Within LDA, Mg$_{4}$CdHgSe$_{6}$ in P1, #1 (remark: doubtful: it includes the strain energy of another functional's geometry) is found to have a ΔH$_{mix}$ relative to Mg$_{2}$CdSe$_{3}$ (Cc) and Mg$_{2}$HgSe$_{3}$ (Cc) of 0.090 meV atom⁻¹.
A (010)-oriented surface of Sc$_{2}$AgGa$_{2}$ in C2/m, #12 (6.3 Å thick film) was studied in r²SCAN, where its E$_{vac}$ − E$_{F}$ equals 4.06 eV.
A neutral In vacancy defect (site 2 of 3) in In$_{5}$Sn$_{3}$ in P4/mmm, #123 (Sn-rich environment, 32 atoms per supercell) was studied in PET-OMAD-S (machine-learned potential) (remark: doubtful: it relaxed to a cell whose proportions differ from the given one's by over 8%), where its E$_{form}$ equals 0.40 eV.
A neutral N vacancy defect in Cr$_{8}$N in P4$_{2}$/mnm, #136 (36-atom host supercell) was studied in r²SCAN (remark: doubtful), where its mean outward displacement of first-shell atoms from the defect site equals -0.086 angstrom and its maximum host-atom displacement equals 0.288 angstrom.